crystal; symmetry; case; functional; shortest B-Ir interatomic distance [Å]; distance from B to the nearest ideal Ir lattice site (vacant) [Å]
iridium; Fm3̄m; vacancy-trapped boron, boron with 5 Ir in its first coordination shell; r²SCAN; 2.06; 1.33